First-principles data

harmonic transition-state theory on r2SCAN+rVV10//rev-vdW-DF2 gives the SiCl₂CH₃* → CH₃* + SiCl₂* step on the Ni/Si-terminated NiSi(010) slab (bulk axes ordered b < a < c) (remark: the same calculation in rev-vdW-DF2 missed its lab check on barriers) a log₁₀ of the forward rate constant k_f (s⁻¹) at 200 °C of 1.6, a log₁₀ of the forward rate constant k_f (s⁻¹) at 300 °C of 3.5, a log₁₀ of the forward rate constant k_f (s⁻¹) at 400 °C of 4.9 and a log10 k_b (s⁻¹ per site, unit coverages) at 300 °C of -2.2.
harmonic transition-state theory on optB88-vdW//rev-vdW-DF2 predicts that the reaction Al(CH3)3* → Al(CH3)2* + CH3* on Ru(10-15) precovered with 2.4 Me-amd per nm² (1.69 nm² cell, Me-amd: N,N'-dimethylacetamidinate) (remark: the same calculation in rev-vdW-DF2 missed its lab check on clean surfaces' barriers; an adsorbed state may be short-lived; it may split as it lands; the barrier may be far too high, as the path may not begin at the reactant's lowest pose; may be too fast, as any rise to the separated fragments isn't counted) has a log₁₀ of the forward rate constant k_f (s⁻¹) at 200 °C of 6.1, a log₁₀ of the forward rate constant k_f (s⁻¹) at 300 °C of 7.3 and a log₁₀ of the forward rate constant k_f (s⁻¹) at 400 °C of 8.1.
harmonic transition-state theory on RPBE//rev-vdW-DF2 predicts that the reaction Si2H6* → 2 SiH3* on Si-terminated MnP-type RhSi(011) (axes b < a < c) precovered with 12.6 Si per nm² (1.58 nm² of surface per periodic cell) (remark: the search may have missed a lower arrangement of the layer; the reactant is unbound in this method, so this means little) has a log₁₀ of the forward rate constant k_f (s⁻¹) at 200 °C of 1.7, a log₁₀ of the forward rate constant k_f (s⁻¹) at 300 °C of 3.5 and a log₁₀ of the forward rate constant k_f (s⁻¹) at 400 °C of 4.7.
harmonic transition-state theory on RPBE//rev-vdW-DF2 predicts that the surface reaction CH₃CCHC(CH₃)O* → CH₃C(O)CHCCH₂* + H* over η2-CuAl(001) (Al/Cu termination, b < c < a setting) has a log₁₀ of the forward rate constant k_f (s⁻¹) at 200 °C of 6.7, a log₁₀ of the forward rate constant k_f (s⁻¹) at 300 °C of 7.8, a log₁₀ of the forward rate constant k_f (s⁻¹) at 400 °C of 8.6 and a log10 k_b (s⁻¹ per site, unit coverages) at 300 °C of 6.9.
harmonic transition-state theory on optB88-vdW//rev-vdW-DF2 gives CH₃OH* → CH₂OH* + H*, Rh(111), 2.5 Me-amd nm⁻² precoverage (1.57 nm² cell, Me-amd: N,N'-dimethylacetamidinate) (remark: the same calculation in rev-vdW-DF2 missed its lab check on clean surfaces' barriers) a log₁₀ of the forward rate constant k_f (s⁻¹) at 200 °C of 3.3, a log₁₀ of the forward rate constant k_f (s⁻¹) at 300 °C of 4.8, a log₁₀ of the forward rate constant k_f (s⁻¹) at 400 °C of 5.8 and a log10 k_b (s⁻¹ per site, unit coverages) at 300 °C of 6.5.
harmonic transition-state theory on RPBE//rev-vdW-DF2 predicts that the reaction CH3CH(CH3)OH* → CH3C(CH3)OH* + H* on Mo(110) precovered with 10.7 O per nm² (1.12 nm² cell) (remark: the layer has a lower arrangement that the search missed; may be too fast, as any rise to the separated fragments isn't counted) has a log₁₀ of the forward rate constant k_f (s⁻¹) at 200 °C of -4.8, a log₁₀ of the forward rate constant k_f (s⁻¹) at 300 °C of -1.8 and a log₁₀ of the forward rate constant k_f (s⁻¹) at 400 °C of 0.3.
harmonic transition-state theory on RPBE//rev-vdW-DF2 gives the reaction SiCl* → Cl* + Si* on Si-terminated tetragonal WSi2(112) precovered with 12.1 O per nm² (1.24 nm² of surface per periodic cell) (remark: the surface itself rearranges; the layer rearranges into a higher form than its reference, and a lower one may exist; an adsorbed state may be short-lived; the barrier may be far too high, as the path may not begin at the reactant's lowest pose; the saddle has no imaginary mode on a rigid slab; may include a further rebuilding of the surface) a log₁₀ of the forward rate constant k_f (s⁻¹) at 200 °C of 5.7, a log₁₀ of the forward rate constant k_f (s⁻¹) at 300 °C of 6.9 and a log₁₀ of the forward rate constant k_f (s⁻¹) at 400 °C of 7.7.
harmonic transition-state theory on r2SCAN+rVV10//rev-vdW-DF2 gives the reaction SiH2Cl2* → SiHCl2* + H* on Si-terminated Mo3Si(110) precovered with 5.9 I per nm² (1.35 nm² cell) (remark: the same calculation in rev-vdW-DF2 missed its lab check on clean surfaces' barriers; an adsorbed state may be short-lived) a log₁₀ of the forward rate constant k_f (s⁻¹) at 200 °C of -0.1, a log₁₀ of the forward rate constant k_f (s⁻¹) at 300 °C of 2.0, a log₁₀ of the forward rate constant k_f (s⁻¹) at 400 °C of 3.4 and a log10 k_b (s⁻¹ per site, unit coverages) at 300 °C of 12.7.
harmonic transition-state theory on RPBE//rev-vdW-DF2 predicts that the reaction cyclo[CCH(O)CH2CH2CCHCH2CH2]* + O* → cyclo[CCCH2CH2CCH(O)CH2CH2]* + OH* on Ir(100) has a base-10 logarithm of the per-site forward rate constant in s⁻¹ at 200 °C and unit coverages of 1.4, a base-10 logarithm of the per-site forward rate constant in s⁻¹ at 300 °C and unit coverages of 3.4, a base-10 logarithm of the per-site forward rate constant in s⁻¹ at 400 °C and unit coverages of 4.8 and a log10 k_b (s⁻¹ per site, unit coverages) at 300 °C of -1.1.
harmonic transition-state theory on rev-vdW-DF2 gives the reaction Ti(N(CH3)2)2Cl2* → Ti(N(CH3)2)2Cl* + Cl* on Al-terminated Al3Ti(110) precovered with 5.0 C2H5 per nm² (1.4 nm² of surface per periodic cell) (remark: this method missed its lab check on clean surfaces' barriers; only an estimate, as no saddle converged; may be too fast, as any rise to the separated fragments isn't counted) a log₁₀ of the forward rate constant k_f (s⁻¹) at 200 °C of 1.0, a log₁₀ of the forward rate constant k_f (s⁻¹) at 300 °C of 2.8, a log₁₀ of the forward rate constant k_f (s⁻¹) at 400 °C of 4.0 and a log10 of the reactive sticking coefficient at 300 °C, neglecting site blocking by the layer of -11.1.
harmonic transition-state theory on r2SCAN+rVV10//rev-vdW-DF2 gives CoCl₂* + H* → CoCl* + HCl* on Al/Co-terminated CoAl(110) with 6.6 H/nm² precoverage (0.91 nm² of surface per periodic cell) (remark: the same calculation in rev-vdW-DF2 missed its lab check on clean surfaces' barriers; the energy of spin polarization is rev-vdW-DF2's; only an estimate, as no saddle converged; the slab's lower magnetic state isn't used) a base-10 logarithm of the per-site forward rate constant in s⁻¹ at 200 °C and unit coverages of -2.0, a base-10 logarithm of the per-site forward rate constant in s⁻¹ at 300 °C and unit coverages of 0.7, a base-10 logarithm of the per-site forward rate constant in s⁻¹ at 400 °C and unit coverages of 2.7 and a log10 k_b (s⁻¹ per site, unit coverages) at 300 °C of 11.5.
harmonic transition-state theory on optB88-vdW//rev-vdW-DF2 gives the reaction Al(Me-amd)Cl2* → Al(Me-amd)Cl* + Cl* on Al/Cu-terminated θ-CuAl2(101) (Me-amd: N,N'-dimethylacetamidinate) (remark: the same calculation in rev-vdW-DF2 missed its lab check on barriers; an earlier saddle may be higher; no saddle was found on the path) a log₁₀ of the forward rate constant k_f (s⁻¹) at 200 °C of 12.6, a log₁₀ of the forward rate constant k_f (s⁻¹) at 300 °C of 12.9, a log₁₀ of the forward rate constant k_f (s⁻¹) at 400 °C of 13.1, a log10 k_b (s⁻¹ per site, unit coverages) at 300 °C of 13.1 and a log10 of the reactive uptake coefficient per gas-surface collision at T = 300 °C of 0.0.
harmonic transition-state theory on RPBE//rev-vdW-DF2 predicts that the dissociation of adsorbed PH into adsorbed H and P on Si-terminated Mo₅Si₃(110) (remark: the barrier may be too low, as DFT didn't follow the whole path) has a log₁₀ of the forward rate constant k_f (s⁻¹) at 200 °C of 11.7, a log₁₀ of the forward rate constant k_f (s⁻¹) at 300 °C of 12.0, a log₁₀ of the forward rate constant k_f (s⁻¹) at 400 °C of 12.1 and a log10 k_b (s⁻¹ per site, unit coverages) at 300 °C of 6.2.
harmonic transition-state theory on optB88-vdW//rev-vdW-DF2 gives H₂O* + Cl* → HCl* + OH* on Al-terminated Ni₂Al₃(101̄1) (remark: the same calculation in rev-vdW-DF2 missed its lab check on barriers; a lower minimum lies just before the saddle) a base-10 logarithm of the per-site forward rate constant in s⁻¹ at 200 °C and unit coverages of 6.5, a base-10 logarithm of the per-site forward rate constant in s⁻¹ at 300 °C and unit coverages of 7.7 and a base-10 logarithm of the per-site forward rate constant in s⁻¹ at 400 °C and unit coverages of 8.5.
harmonic transition-state theory on r2SCAN+rVV10//rev-vdW-DF2 predicts that dissociation of adsorbed Zr(CH₃CH(CH₂)CH₃)Br₃ into adsorbed ZrBr₃ and adsorbed CH₃CH(CH₂)CH₃ on Al-terminated D023-ZrAl₃(110) (remark: the same calculation in rev-vdW-DF2 missed its lab check on barriers) has a log₁₀ of the forward rate constant k_f (s⁻¹) at 200 °C of 8.0, a log₁₀ of the forward rate constant k_f (s⁻¹) at 300 °C of 9.0, a log₁₀ of the forward rate constant k_f (s⁻¹) at 400 °C of 9.7 and a log10 k_b (s⁻¹ per site, unit coverages) at 300 °C of 11.5.
harmonic transition-state theory on r2SCAN+rVV10//rev-vdW-DF2 gives iodine loss from adsorbed SiFI₂ (SiFI₂* → SiFI* + I*) on the Si/Ti-terminated C54-TiSi₂(131) slab with bulk axes a < b < c (remark: the same calculation in rev-vdW-DF2 missed its lab check on barriers) a log₁₀ of the forward rate constant k_f (s⁻¹) at 200 °C of 11.9, a log₁₀ of the forward rate constant k_f (s⁻¹) at 300 °C of 12.0, a log₁₀ of the forward rate constant k_f (s⁻¹) at 400 °C of 12.1 and a log10 k_b (s⁻¹ per site, unit coverages) at 300 °C of 4.3.
harmonic transition-state theory on r2SCAN+rVV10//rev-vdW-DF2 predicts that the reaction IrF* → Ir* + F* on Al/Ir-terminated IrAl(110) precovered with 15.6 Al per nm² (1.02 nm² of surface per periodic cell) (remark: the same calculation in rev-vdW-DF2 missed its lab check on clean surfaces' barriers; no saddle, as the path falls straight to the products) has a log₁₀ of the forward rate constant k_f (s⁻¹) at 200 °C of 9.7, a log₁₀ of the forward rate constant k_f (s⁻¹) at 300 °C of 10.1 and a log₁₀ of the forward rate constant k_f (s⁻¹) at 400 °C of 10.5.
harmonic transition-state theory on RPBE//rev-vdW-DF2 predicts that the reaction H2O* → OH* + H* on Si-terminated PtSi(011) (axes b < a < c) precovered with 7.6 O per nm² (1.58 nm² cell) (remark: the surface itself rearranges; the layer rearranges into a lower form than its reference; the layer has a lower arrangement that the search missed; counts from the reactant's rearranged layer; may include a further rebuilding of the surface; may be too fast, as any rise to the separated fragments isn't counted) has a log₁₀ of the forward rate constant k_f (s⁻¹) at 200 °C of 7.5, a log₁₀ of the forward rate constant k_f (s⁻¹) at 300 °C of 8.5 and a log₁₀ of the forward rate constant k_f (s⁻¹) at 400 °C of 9.2.
harmonic transition-state theory on rev-vdW-DF2 predicts that *NH₃ → *NH₂ + *H on NiAl(100) (Al-terminated) (remark: this method missed its lab check on barriers) has a log₁₀ of the forward rate constant k_f (s⁻¹) at 200 °C of 5.6, a log₁₀ of the forward rate constant k_f (s⁻¹) at 300 °C of 6.8, a log₁₀ of the forward rate constant k_f (s⁻¹) at 400 °C of 7.6, a log10 k_b (s⁻¹ per site, unit coverages) at 300 °C of -2.1 and a log10 of the reactive uptake coefficient per gas-surface collision at T = 300 °C of 0.0.
harmonic transition-state theory on RPBE//rev-vdW-DF2 gives CoH(PF₃)₄* → Co(PF₃)₄* + H* on Si-terminated CoSi₂(111) with 8.1 H nm⁻² preadsorbed (1.49 nm² of surface per periodic cell) (remark: the layer has a lower arrangement that the search missed; may be too fast, as any rise to the separated fragments isn't counted; the reactant is unbound in this method, so this means little) a log₁₀ of the forward rate constant k_f (s⁻¹) at 200 °C of 7.3, a log₁₀ of the forward rate constant k_f (s⁻¹) at 300 °C of 8.3 and a log₁₀ of the forward rate constant k_f (s⁻¹) at 400 °C of 9.0.
harmonic transition-state theory on r2SCAN+rVV10//rev-vdW-DF2 gives Ta(CH₃O)₅(NH)* + H* → Ta(CH₃O)₄(NH)* + CH₃OH* on the N-terminated ε-TaN(101̄1) surface (remark: the same calculation in rev-vdW-DF2 missed its lab check on barriers; a much lower path may exist; further bonds break past the saddle) a base-10 logarithm of the per-site forward rate constant in s⁻¹ at 200 °C and unit coverages of -10.2, a base-10 logarithm of the per-site forward rate constant in s⁻¹ at 300 °C and unit coverages of -6.1, a base-10 logarithm of the per-site forward rate constant in s⁻¹ at 400 °C and unit coverages of -3.2 and a log10 k_b (s⁻¹ per site, unit coverages) at 300 °C of -1.8.
harmonic transition-state theory on RPBE//rev-vdW-DF2 gives Si(CH₃)₃(OH)(ads) → Si(CH₃)₂(OH)(ads) + CH₃(ads) on W(110) a log₁₀ of the forward rate constant k_f (s⁻¹) at 200 °C of -0.6, a log₁₀ of the forward rate constant k_f (s⁻¹) at 300 °C of 1.6, a log₁₀ of the forward rate constant k_f (s⁻¹) at 400 °C of 3.1, a log10 k_b (s⁻¹ per site, unit coverages) at 300 °C of -1.9 and a log10 of the reactive uptake coefficient per gas-surface collision at T = 300 °C of -14.3.
harmonic transition-state theory on r2SCAN+rVV10//rev-vdW-DF2 gives SiH₄* + Cl* → SiH₃* + HCl* at the Si-terminated (101̄2) facet of NbSi₂ with 9.1 Cl per nm² already preadsorbed (1.53 nm² of surface per periodic cell) (remark: the same calculation in rev-vdW-DF2 missed its lab check on clean surfaces' barriers; the surface itself rearranges; an adsorbed state may be short-lived; the layer rearranges into a higher form than its reference, and a lower one may exist; the layer has a lower arrangement that the search missed; the barrier may be too high, as the path starts above the reactants' lowest state; the search may have missed a lower arrangement of the layer; may include a further rebuilding of the surface) a base-10 logarithm of the per-site forward rate constant in s⁻¹ at 200 °C and unit coverages of -22.6, a base-10 logarithm of the per-site forward rate constant in s⁻¹ at 300 °C and unit coverages of -16.8 and a base-10 logarithm of the per-site forward rate constant in s⁻¹ at 400 °C and unit coverages of -12.7.
harmonic transition-state theory on rev-vdW-DF2 predicts that the reaction cyclo[C(CH2CH3)CH2CH2CHCH]* → EtCpH* + H* on Al/Ru-terminated RuAl(110) (EtCpH: 1-ethylcyclopentadiene) (remark: this method missed its lab check on barriers) has a log₁₀ of the forward rate constant k_f (s⁻¹) at 200 °C of 11.5, a log₁₀ of the forward rate constant k_f (s⁻¹) at 300 °C of 11.8, a log₁₀ of the forward rate constant k_f (s⁻¹) at 400 °C of 12.0 and a log10 k_b (s⁻¹ per site, unit coverages) at 300 °C of 7.2.
harmonic transition-state theory on r2SCAN+rVV10//rev-vdW-DF2 gives dissociation of adsorbed SiH₂I₂ into adsorbed SiHI₂ and adsorbed H on Ni-terminated δ-Ni₂Si(100), axes ordered b < a < c, at a CH₂CHCH₂ precoverage of 2.9 nm⁻² (1.05 nm² of surface per periodic cell) (remark: the same calculation in rev-vdW-DF2 missed its lab check on clean surfaces' barriers; the layer rearranges into a higher form than its reference, and a lower one may exist; it may split as it lands) a log₁₀ of the forward rate constant k_f (s⁻¹) at 200 °C of 12.3, a log₁₀ of the forward rate constant k_f (s⁻¹) at 300 °C of 12.4 and a log₁₀ of the forward rate constant k_f (s⁻¹) at 400 °C of 12.6.
harmonic transition-state theory on r2SCAN+rVV10//rev-vdW-DF2 predicts that Pt(CH₂CHCH₂)₂* + O* → Pt(CH₂CHCH₂)* + CH₂CH(CH₂)O* on Pt(111) (remark: the same calculation in rev-vdW-DF2 missed its lab check on barriers; a much lower path may exist; only an estimate, as no saddle converged) has a base-10 logarithm of the per-site forward rate constant in s⁻¹ at 200 °C and unit coverages of -12.0, a base-10 logarithm of the per-site forward rate constant in s⁻¹ at 300 °C and unit coverages of -7.1, a base-10 logarithm of the per-site forward rate constant in s⁻¹ at 400 °C and unit coverages of -3.7 and a log10 k_b (s⁻¹ per site, unit coverages) at 300 °C of -6.0.
harmonic transition-state theory on RPBE//rev-vdW-DF2 predicts that the process Hf(NH₃)F₂(a) → Hf(NH₂)(HF)F(a) at the Hf/N-terminated HfN(100) surface (remark: the path's real top is probably higher; probably too high; only an estimate, as no saddle converged) has a log₁₀ of the forward rate constant k_f (s⁻¹) at 200 °C of -12.1, a log₁₀ of the forward rate constant k_f (s⁻¹) at 300 °C of -7.5, a log₁₀ of the forward rate constant k_f (s⁻¹) at 400 °C of -4.2 and a log10 of the reverse rate coefficient in s⁻¹ at 300 °C of 6.1.
harmonic transition-state theory on RPBE//rev-vdW-DF2 gives the splitting of surface-bound AlCl₃ into surface-bound AlCl₂ and Cl on the Al/Rh-terminated (110) face of RhAl already carrying 15.8 adsorbed rhodium atoms per square nanometer (1.01 nm² of surface per periodic cell) (remark: an adsorbed state may be short-lived; may be too fast, as any rise to the separated fragments isn't counted) a log₁₀ of the forward rate constant k_f (s⁻¹) at 200 °C of 11.8, a log₁₀ of the forward rate constant k_f (s⁻¹) at 300 °C of 12.0 and a log₁₀ of the forward rate constant k_f (s⁻¹) at 400 °C of 12.1.
harmonic transition-state theory on RPBE//rev-vdW-DF2 gives the reaction ZrI* + H* → Zr* + HI* on Si-terminated ZrSi2(021) (axes c < a < b) (remark: the path's real top is probably higher; probably too high; only an estimate, as no saddle converged) a base-10 logarithm of the per-site forward rate constant in s⁻¹ at 200 °C and unit coverages of -13.1, a base-10 logarithm of the per-site forward rate constant in s⁻¹ at 300 °C and unit coverages of -8.4, a base-10 logarithm of the per-site forward rate constant in s⁻¹ at 400 °C and unit coverages of -5.0 and a log10 k_b (s⁻¹ per site, unit coverages) at 300 °C of 13.1.
harmonic transition-state theory on r2SCAN+rVV10//rev-vdW-DF2 predicts that the reaction SiHCl₃* → SiHCl₂* + Cl* on Si-terminated NiSi₂(111) precovered with 7.8 CO per nm² (1.15 nm² of surface per periodic cell) (remark: the same calculation in rev-vdW-DF2 missed its lab check on clean surfaces' barriers; the surface itself rearranges; the layer rearranges into a lower form than its reference; the layer has a lower arrangement that the search missed; counts from the reactant's rearranged layer; the top may be too high, as its layer is in a higher form than the reactant's; the layer is metastable; the barrier may be too low, as DFT didn't follow the whole path) has a log₁₀ of the forward rate constant k_f (s⁻¹) at 200 °C of -8.7, a log₁₀ of the forward rate constant k_f (s⁻¹) at 300 °C of -4.9 and a log₁₀ of the forward rate constant k_f (s⁻¹) at 400 °C of -2.2.
harmonic transition-state theory on r2SCAN+rVV10//rev-vdW-DF2 predicts that the reaction Mo((CH3)3CN)2(N(CH3)2)2* → Mo(CH3C(CH2)(CH3)N)((CH3)3CN)(N(CH3)2)2* + H* on Si-terminated tetragonal MoSi2(112) precovered with 3.6 I per nm² (1.65 nm² of surface per periodic cell) (remark: the same calculation in rev-vdW-DF2 missed its lab check on clean surfaces' barriers; the barrier may be too high, as the path starts above the reactants' lowest state; may be too fast, as any rise to the separated fragments isn't counted) has a log₁₀ of the forward rate constant k_f (s⁻¹) at 200 °C of -7.2, a log₁₀ of the forward rate constant k_f (s⁻¹) at 300 °C of -3.7 and a log₁₀ of the forward rate constant k_f (s⁻¹) at 400 °C of -1.1.